DFT results

At the rev-vdW-DF2 level, the reaction AlH2(dmap)* → AlH(dmap)* + H* on Al-terminated NiAl(100) (dmap: 1-dimethylamino-2-propoxide) shows an Al-H separation at the saddle point for the dissociating bond of 3.22 Å, an absolute value of the transition-state imaginary frequency, frozen slab of 181 1/cm, a net Bader charge on the adsorbate in the activated complex of -1.51 e and a ZPE(TS) − ZPE(reactant state) of -0.08 eV.
According to rev-vdW-DF2, the reaction AlH3(N(CH3)3)* → AlH2(N(CH3)3)* + H* on Al/Co-terminated CoAl(110) precovered with 6.6 CO per nm² (0.91 nm² cell) (remark: the saddle has no imaginary mode on a rigid slab) has an Al-H separation at the saddle point for the dissociating bond of 3.50 Å, a net Bader charge on the adsorbate in the activated complex of 0.46 e and a ZPE(TS) − ZPE(reactant state) of -0.05 eV.
According to rev-vdW-DF2, AlH<sub>2</sub>F* → AlHF* + H* on Al/Ru-terminated RuAl(110) has an Al-H separation at the saddle point for the dissociating bond of 2.44 Å, an absolute value of the transition-state imaginary frequency, frozen slab of 375 1/cm, a net Bader charge on the adsorbate in the activated complex of 0.58 e and a ZPE(TS) − ZPE(reactant state) of -0.04 eV.
According to rev-vdW-DF2, dissociation of adsorbed AlHBr<sub>2</sub> into AlBr<sub>2</sub>* and H* on Al-terminated ZrAl<sub>3</sub>(110) (D0₂₃ structure) has an Al-H separation at the saddle point for the dissociating bond of 3.08 Å, an absolute value of the transition-state imaginary frequency, frozen slab of 305 1/cm, a net Bader charge on the adsorbate in the activated complex of -1.42 e and a ZPE(TS) − ZPE(reactant state) of -0.06 eV.